Calculated properties

Within rev-vdW-DF2//r2SCAN+rVV10, the reaction HCl(g) → HCl(surface, split or whole) on Ge(110), with one H on each top Ge atom, after adsorbing 1.5 HCl per nm² (1.36 nm² cell) (remark: r2SCAN+rVV10 missed its lab check on metals; a rebuilt layer, which a real surface needn't reach) is found to have a mean energy change of the reaction on going from zero to this coverage of -0.27 eV and an avg. reaction energy, initial coverage 0.7 nm⁻², final coverage as stated of -0.39 eV. The reaction HF(g) → HF(surface, split or whole) on HF-modified GaN(0001) (1.9 HF adsorbed per nm², top Ga initially 75% NH2-capped and 25% NH3-capped) (1.05 nm^2 surface supercell) was studied in RPBE//r2SCAN+rVV10 (remark: not checked against measurements; the polar slab has an unscreened field), where its mean energy change of the reaction on going from zero to this coverage equals -1.44 eV and its avg. reaction energy, initial coverage 1.0 nm⁻², final coverage as stated equals -1.33 eV. The reaction HCl(g) → Cl(surface) + 1/2 H2(g) on In0.5Ga0.5As(110) surface carrying 1.4 adsorbed chlorine atoms per nm², with no adsorbates beforehand (1.46 nm^2 surface supercell) was studied in RPBE//r2SCAN+rVV10 (remark: r2SCAN+rVV10 missed its lab check on metals; a rebuilt layer, which a real surface needn't reach; the alloy is an ordered stand-in), where its mean energy change of the reaction on going from zero to this coverage equals -0.59 eV. The reaction 1/2 O2(g) → O(surface) on O-covered CoSi2(111), Si-Co-Si trilayer terminated (16.4 O per nm², starting from the bare surface) (1.10 nm^2 surface supercell) was studied in r2SCAN+rVV10 (remark: not checked against measurements; a rebuilt layer, which a real surface needn't reach; the slab may be too thin), where its mean energy change of the reaction on going from zero to this coverage equals -4.26 eV and its avg. reaction energy, initial coverage 12.8 nm⁻², final coverage as stated equals -4.68 eV. Within RPBE//r2SCAN+rVV10, the reaction F(g) → F(surface) on F/Cu(100) with 11.8 F atoms nm⁻² adsorbed on the originally clean surface (1.01 nm^2 surface supercell) (remark: r2SCAN+rVV10 missed its lab check; a rebuilt layer, which a real surface needn't reach) is found to have a mean energy change of the reaction on going from zero to this coverage of -3.37 eV. Within RPBE//r2SCAN+rVV10, the reaction H(g) → H(surface) on 4H-SiC(000-1):H (one H per top C atom) following adsorption of 2.0 H per square nanometre (0.98 nm^2 surface supercell) (remark: r2SCAN+rVV10 missed its lab check on metals; a rebuilt layer, which a real surface needn't reach; on the hexagonally stacked one of this polytype's two terraces) is found to have a mean energy change of the reaction on going from zero to this coverage of -1.89 eV. The reaction 1/2 F2(g) → F(surface) on 23.6 F per nm² adsorbed on Ir(111) bearing a (2×2) quarter-monolayer of O in fcc hollows (1.02 nm^2 surface supercell) was studied in r2SCAN+rVV10 (remark: this method missed its lab check; a rebuilt layer, which a real surface needn't reach), where its mean energy change of the reaction on going from zero to this coverage equals -2.11 eV and its avg. reaction energy, initial coverage 15.7 nm⁻², final coverage as stated equals -1.92 eV. The reaction O(surface) + 2 HF(g) → 2 F(surface) + H2O(g) on rearranged form of fluorinated α-Al2O3(1-102), with terminal F and bridging F, after replacing 3.3 O per nm² by 2 F each (1.22 nm^2 surface supercell) was studied in r2SCAN+rVV10 (remark: not checked against measurements; a rebuilt layer, which a real surface needn't reach), where its mean energy change of the reaction on going from zero to this coverage equals -1.79 eV and its avg. reaction energy, initial coverage 2.5 nm⁻², final coverage as stated equals -1.50 eV. The reaction 1/2 H2(g) → H(surface) on GaAs(110) surface carrying 11.8 adsorbed hydrogen atoms per nm², with no adsorbates beforehand (1.35 nm^2 surface supercell) was studied in rev-vdW-DF2//r2SCAN+rVV10 (remark: r2SCAN+rVV10 missed its lab check on metals; a rebuilt layer, which a real surface needn't reach), where its mean energy change of the reaction on going from zero to this coverage equals 0.04 eV and its avg. reaction energy, initial coverage 8.9 nm⁻², final coverage as stated equals 0.40 eV. The reaction N(surface) + 3/2 Br2(g) → 3 Br(surface) + 1/2 N2(g) on initially clean β-Si3N4(10-10) with 2.3 N/nm² replaced by Br (3 Br per N) (1.32 nm^2 surface supercell) was studied in HSE06//r2SCAN+rVV10 (remark: not checked against measurements; a rebuilt layer, which a real surface needn't reach), where its mean energy change of the reaction on going from zero to this coverage equals -4.90 eV. Within r2SCAN+rVV10, the reaction Cl(g) → Cl(surface) on Cl/Ru(10-10) with 13.1 Cl atoms nm⁻² adsorbed on the originally clean surface (0.92 nm^2 surface supercell) (remark: this method missed its lab check; a rebuilt layer, which a real surface needn't reach; r2SCAN+rVV10's magnetism here may be an artefact) is found to have a mean energy change of the reaction on going from zero to this coverage of -3.23 eV. Within r2SCAN+rVV10, the reaction 1/2 N2(g) → N(surface) on nitrogen-modified NiSi(010) (initially bare, 14.2 adsorbed N/nm², Pnma indexing with b as the smallest lattice constant) (1.13 nm^2 surface supercell) (remark: not checked against measurements; a rebuilt layer, which a real surface needn't reach; the starting surface has a lower form) is found to have a mean energy change of the reaction on going from zero to this coverage of -1.03 eV and an avg. reaction energy, initial coverage 10.6 nm⁻², final coverage as stated of -1.17 eV. The reaction S(g) → S(surface) on ZrN(100) surface carrying 7.2 adsorbed sulfur atoms per nm², with no adsorbates beforehand (0.84 nm^2 surface supercell) was studied in r2SCAN+rVV10 (remark: not checked against measurements; a rebuilt layer, which a real surface needn't reach; the slab may be too thin), where its mean energy change of the reaction on going from zero to this coverage equals -5.03 eV. The reaction NH2(surface) + HBr(g) → Br(surface) + NH3(g) on NH2/H-terminated AlN(10-10) (NH2 on every top Al, H on every top N) with 6.5 NH2 nm⁻² exchanged for Br (0.93 nm^2 surface supercell) was studied in RPBE//r2SCAN+rVV10 (remark: not checked against measurements), where its mean energy change of the reaction on going from zero to this coverage equals -0.52 eV and its avg. reaction energy, initial coverage 4.3 nm⁻², final coverage as stated equals -0.02 eV. The reaction O(g) → O(surface) on InP(110) surface carrying 8.2 adsorbed oxygen atoms per nm², with no adsorbates beforehand (1.47 nm^2 surface supercell) was studied in rev-vdW-DF2//r2SCAN+rVV10 (remark: r2SCAN+rVV10 missed its lab check on metals; a rebuilt layer, which a real surface needn't reach), where its mean energy change of the reaction on going from zero to this coverage equals -6.08 eV. The reaction 1/2 S2(g) → S(surface) on initially bare Rh(100), after adsorbing 7.0 S per nm² (1.15 nm² cell) was studied in rev-vdW-DF2//r2SCAN+rVV10 (remark: r2SCAN+rVV10 missed its lab check; its electronic state is in doubt; r2SCAN+rVV10's magnetism here may be an artefact), where its mean energy change of the reaction on going from zero to this coverage equals -3.51 eV and its avg. reaction energy, initial coverage 3.5 nm⁻², final coverage as stated equals -3.34 eV. The reaction OH(surface) + 1/2 Br2(g) → Br(surface) + 1/2 O2(g) + 1/2 H2(g) on hydroxylated monoclinic ZrO2(001) surface bearing 7.5 bridging OH/nm², after 7.5 OH/nm² were substituted by Br (1.07 nm^2 surface supercell) was studied in HSE06//r2SCAN+rVV10 (remark: not checked against measurements), where its mean energy change of the reaction on going from zero to this coverage equals 2.29 eV. Within rev-vdW-DF2//r2SCAN+rVV10, the reaction OH(surface) + HCl(g) → Cl(surface) + H2O(g) on α-quartz SiO2(10-10) with 7.6 vicinal silanols per nm², after replacing 7.6 OH per nm² by Cl (1.31 nm² cell) (remark: not checked against measurements) is found to have a mean energy change of the reaction on going from zero to this coverage of 0.41 eV and an avg. reaction energy, initial coverage 5.4 nm⁻², final coverage as stated of 0.38 eV. The reaction HCl(g) → HCl(surface, split or whole) on diamond(100)-(2×1), with one H on each dimer atom, after adsorbing 4.0 HCl per nm² (1.01 nm² cell) was studied in rev-vdW-DF2//r2SCAN+rVV10 (remark: r2SCAN+rVV10 missed its lab check on metals; a rebuilt layer, which a real surface needn't reach), where its mean energy change of the reaction on going from zero to this coverage equals 0.06 eV and its avg. reaction energy, initial coverage 3.0 nm⁻², final coverage as stated equals -0.26 eV. Within RPBE//r2SCAN+rVV10, the reaction S(g) → S(surface) on reconstructed clean C54-TiSi2(001) after adsorption of 3.8 S per nm² (1.57 nm^2 surface supercell) (remark: not checked against measurements; a rebuilt layer, which a real surface needn't reach) is found to have a mean energy change of the reaction on going from zero to this coverage of -4.61 eV. Within RPBE//r2SCAN+rVV10, the reaction N(surface) + 3 HCl(g) → 3 Cl(surface) + NH3(g) on cubic TaN(100), initially unterminated, after 5.2 N/nm² were exchanged for 3 Cl each (0.77 nm^2 surface supercell) (remark: not checked against measurements; a rebuilt layer, which a real surface needn't reach; r2SCAN+rVV10's magnetism here may be an artefact; the slab may be too thin; the starting surface has a lower form) is found to have a mean energy change of the reaction on going from zero to this coverage of -2.40 eV and an avg. reaction energy, initial coverage 2.6 nm⁻², final coverage as stated of -1.63 eV. Within r2SCAN+rVV10, the reaction HF(g) → F(surface) + 1/2 H2(g) on F/Pd(111) with 5.1 F atoms nm⁻² adsorbed on the originally clean surface (0.79 nm^2 surface supercell) (remark: this method missed its lab check; its electronic state is in doubt; r2SCAN+rVV10's magnetism here may be an artefact) is found to have a mean energy change of the reaction on going from zero to this coverage of 0.36 eV. Within RPBE//r2SCAN+rVV10, the reaction H2S(g) → S(surface) + H2(g) on S/Mo(211) with 16.5 S atoms nm⁻² adsorbed on the originally clean surface (0.97 nm^2 surface supercell) (remark: r2SCAN+rVV10 missed its lab check; a rebuilt layer, which a real surface needn't reach; r2SCAN+rVV10's magnetism here may be an artefact) is found to have a mean energy change of the reaction on going from zero to this coverage of -1.19 eV. Within RPBE//r2SCAN+rVV10, the reaction Cl(g) → Cl(surface) on Cl/Ta(110) with 19.6 Cl atoms nm⁻² adsorbed on the originally clean surface (0.92 nm^2 surface supercell) (remark: r2SCAN+rVV10 missed its lab check; a rebuilt layer, which a real surface needn't reach) is found to have a mean energy change of the reaction on going from zero to this coverage of -2.96 eV. The reaction 1/2 N2(g) → N(surface) on initially bare Si(100), with buckled dimers (p(2×2)), after adsorbing 3.4 N per nm² (1.18 nm² cell) was studied in r2SCAN+rVV10 (remark: this method missed its lab check on metals; a rebuilt layer, which a real surface needn't reach), where its mean energy change of the reaction on going from zero to this coverage equals -1.44 eV and its avg. reaction energy, initial coverage 1.7 nm⁻², final coverage as stated equals -1.61 eV. The reaction 1/2 S2(g) → S(surface) on initially bare Al(100), after adsorbing 0.8 S per nm² (1.27 nm² cell) was studied in r2SCAN+rVV10 (remark: this method missed its lab check), where its mean energy change of the reaction on going from zero to this coverage equals -2.42 eV. Within rev-vdW-DF2//r2SCAN+rVV10, the reaction S(g) → S(surface) on S/W(110) with 4.7 S atoms nm⁻² adsorbed on the originally clean surface (0.85 nm^2 surface supercell) (remark: r2SCAN+rVV10 missed its lab check) is found to have a mean energy change of the reaction on going from zero to this coverage of -6.29 eV. Within r2SCAN+rVV10, the reaction HF(g) → HF(surface, split or whole) on reconstructed fluorinated monoclinic HfO2(-111) surface bearing F, after adsorption of 1.5 HF/nm² (1.31 nm^2 surface supercell) (remark: not checked against measurements; a rebuilt layer, which a real surface needn't reach) is found to have a mean energy change of the reaction on going from zero to this coverage of -1.37 eV and an avg. reaction energy, initial coverage 0.8 nm⁻², final coverage as stated of -1.60 eV. The reaction N(g) → N(surface) on N/Nb(110) with 4.3 N atoms nm⁻² adsorbed on the originally clean surface (0.92 nm^2 surface supercell) was studied in RPBE//r2SCAN+rVV10 (remark: r2SCAN+rVV10 missed its lab check), where its mean energy change of the reaction on going from zero to this coverage equals -7.26 eV. Within RPBE//r2SCAN+rVV10, the reaction HCl(g) → HCl(surface, split or whole) on rearranged OH-terminated amorphous Ta2O5 after adsorption of 6.3 HCl/nm² (1.27 nm^2 surface supercell) (remark: not checked against measurements; a rebuilt layer, which a real surface needn't reach; one patch of a glass that a learned potential made; the starting surface has a lower form) is found to have a mean energy change of the reaction on going from zero to this coverage of -0.33 eV and an avg. reaction energy, initial coverage 4.7 nm⁻², final coverage as stated of 0.08 eV. The reaction HF(g) → HF(surface, split or whole) on rearranged form of hydroxylated tetragonal SrTiO3(001), SrO-ended, with OH that bridge two Sr and lattice OH, after adsorbing 6.6 HF per nm² (1.21 nm² cell) was studied in r2SCAN+rVV10 (remark: not checked against measurements; a rebuilt layer, which a real surface needn't reach), where its mean energy change of the reaction on going from zero to this coverage equals -1.67 eV and its avg. reaction energy, initial coverage 5.0 nm⁻², final coverage as stated equals -1.55 eV. Within RPBE//r2SCAN+rVV10, the reaction HBr(g) → HBr(surface, split or whole) on initially bare rutile GeO2(110) surface at HBr coverage of 3.7 nm⁻² (1.07 nm^2 surface supercell) (remark: not checked against measurements; sensitive to the slab's thickness) is found to have a mean energy change of the reaction on going from zero to this coverage of -0.68 eV and an avg. reaction energy, initial coverage 2.8 nm⁻², final coverage as stated of 0.08 eV.